crystal & space group & method & result \\
\hline
ordered NaMgAs0.5P0.5 & No. 99 & DFT-r2SCAN & mean phonon frequency (Na) 125 cm-1; mean phonon frequency (Mg) 254 cm-1; mean phonon frequency (As) 140 cm-1; mean phonon frequency (P) 224 cm-1 \\
V4AlC3 MAX phase & No. 194 & DFT-r2SCAN & mean phonon frequency (V) 293 cm-1; mean phonon frequency (Al) 267 cm-1; mean phonon frequency (C) 641 cm-1 \\
yttrium triiodide & No. 148 & r2SCAN+rVV10 & mean phonon frequency (Y) 136 cm-1; mean phonon frequency (I) 76 cm-1 \\
Mg3BN3 & P63/m & DFT-r2SCAN & mean phonon frequency (Mg) 321 cm-1; mean phonon frequency (B) 768 cm-1; mean phonon frequency (N) 564 cm-1 \\
rhombohedral chromium sesquiselenide & - & DFT-r2SCAN & mean phonon frequency (Cr) 212 cm-1; mean phonon frequency (Se) 154 cm-1 \\
L12 hafnium trialuminide & - & DFT-r2SCAN & mean phonon frequency (Hf) 122 cm-1; mean phonon frequency (Al) 263 cm-1 \\
InRhF6 & No. 148 & DFT-r2SCAN & mean phonon frequency (In) 179 cm-1; mean phonon frequency (Rh) 261 cm-1; mean phonon frequency (F) 324 cm-1 \\
Pu(SeO3)2 & P21/c & DFT-r2SCAN & mean phonon frequency (Pu) 118 cm-1; mean phonon frequency (Se) 258 cm-1; mean phonon frequency (O) 413 cm-1 \\
Ga2AlTe3 & No. 12 & r2SCAN+rVV10 & mean phonon frequency (Ga) 158 cm-1; mean phonon frequency (Al) 282 cm-1; mean phonon frequency (Te) 104 cm-1 \\
BaZnOSe & P3m1 & DFT-r2SCAN & mean phonon frequency (Ba) 95 cm-1; mean phonon frequency (Zn) 145 cm-1; mean phonon frequency (O) 358 cm-1; mean phonon frequency (Se) 130 cm-1 \\
CoCO3 & Pnma & r2SCAN+U & mean phonon frequency (Co) 197 cm-1; mean phonon frequency (C) 1014 cm-1; mean phonon frequency (O) 536 cm-1 \\
KSn(SO4)F & No. 2 & DFT-r2SCAN & mean phonon frequency (K) 126 cm-1; mean phonon frequency (Sn) 110 cm-1; mean phonon frequency (S) 670 cm-1; mean phonon frequency (O) 478 cm-1; mean phonon frequency (F) 247 cm-1 \\